First-principles data

Formula; Space group; Case; Theory; Perpendicular strain ε⊥ along the (0001) normal [%]
dolomite CaMgC2O6; R-3; -2% biaxial strain in the (0001) plane; DFT-PBEsol; 2.324